DFT results

According to GLLB-SC, Ga₂TeSe [P3m1] has an electron effective mass of 0.11 m_e.

At the DFT-LDA level, a two-dimensional (2D) nanosheet of Sn₄Se₅S₃ [Cm] (1L) (remark: doubtful) shows an electron effective mass of 0.31 m_e.

According to r2SCAN meta-GGA, Zn₃Cd₂HgS₆ [P1] has an electron effective mass of 0.16 m_e.

At the r2SCAN meta-GGA level, Mg₄ZrGeO₈ [I4̄] shows an electron effective mass of 0.41 m_e.

According to r2SCAN meta-GGA, PbCdSe2 [Pmn21] (remark: doubtful) has an electron effective mass of 0.31 m_e.

According to DFT (PBEsol), Al₆As₂PSb₃ [Cm] has an electron effective mass of 0.11 m_e.

Experimentally, CdF2 (Fm-3m) has an electron mass of 0.4 m_e. According to DFT (PBEsol), cubic CdF₂ has an electron effective mass of 0.37 m_e.

According to PBE+D3(BJ), a two-dimensional (2D) nanosheet of InTe [P6̄m2] (1L) (remark: doubtful) has an electron effective mass of 0.15 m_e.

At the DFT (PBE) level, Mg₈As₄Br₃Cl [R3̄m] shows an electron effective mass of 0.28 m_e.

According to PBE+D3(BJ), a sheet of rhombohedral BiI3 [R-3] (2 layers) has an electron effective mass of 0.35 m_e.

At the PBE+D3 level, InGaAlN₃ [P2₁] shows an electron effective mass of 0.19 m_e.

At the GLLB-SC level, zinc blende BeSe [F4̄3m] shows an electron effective mass of 0.35 m_e.